## zinc-blende indium(III) phosphide, complex formed by phosphorus on the indium site and nitrogen incorporated on the phosphorus sublattice (PIn–NP), charge +1, spin 1/2, about C3v symmetry, nucleus: In with 4 P at 2.55 to 2.56 Å, 4.43 Å from the atom with the most spin, mean of 3 alike
HSE06 results
remark: this charge is never the stable one; the isotropic part lacks core polarization
isotropic hyperfine coupling constant a<sub>iso</sub> for ¹¹⁵In: -7.48 MHz
¹¹⁵In dipolar hyperfine coupling T (A∥ = A<sub>iso</sub> + 2T): -0.28 MHz

## c-indium(III) oxide, complex formed by nitrogen incorporated on the oxygen sublattice and gallium incorporated on the indium sublattice (NO–GaIn), charge 0, spin 1/2, on the In site with 6 O at a mean 2.19 Å, about C1 symmetry, nucleus: In with 5 O at 2.17 to 2.21 Å and 1 N at 2.25 Å, 2.25 Å from the atom with the most spin
DD-PBE0 on HSE06 geometries results
remark: the isotropic part lacks core polarization
isotropic hyperfine coupling constant a<sub>iso</sub> for ¹¹⁵In: -146 MHz
¹¹⁵In dipolar hyperfine coupling T (A∥ = A<sub>iso</sub> + 2T): 2.62 MHz

## IGZO in P2/m, oxygen vacancy defect (VO), Ga and Zn ordered in rows, charge +1, spin 1/2, on the O site with 3 In and 1 Zn at a mean 2.12 Å, about Cs symmetry, nucleus: In with 5 O at 2.12 to 2.22 Å, 3.42 Å from the atom with the most spin, mean of 2 alike
HSE06 results
remark: this charge is never the stable one; the isotropic part lacks core polarization
isotropic hyperfine coupling constant a<sub>iso</sub> for ¹¹⁵In: 809 MHz
¹¹⁵In dipolar hyperfine coupling T (A∥ = A<sub>iso</sub> + 2T): 25.3 MHz